Crystal; Space group; Theory; Result
lithium phosphide LiP₄; C2/m; r2SCAN, for its lowest face; "surface formation energy per unit area 0.17 J/m^2; surface ionization energy 4.01 eV"
BaCu2As2; I4/mmm; r2SCAN+rVV10, for its lowest face; "surface formation energy per unit area 0.65 J/m^2; work function Φ 3.49 eV"
sodium palladium bismuth antimonide Na₈PdBi₇Sb₂; P4/mmm; r2SCAN+rVV10, for its lowest face; "surface formation energy per unit area 0.42 J/m^2; work function Φ 3.59 eV"
intermetallic RbZn₂Bi₂; I4/mmm; r2SCAN+rVV10, for its lowest face; "surface formation energy per unit area 0.36 J/m^2; work function Φ 1.46 eV"
potassium copper sulfide KCu₂S₂; I4/mmm; PBEsol, for its lowest face; "surface formation energy per unit area 0.33 J/m^2; work function Φ 2.00 eV"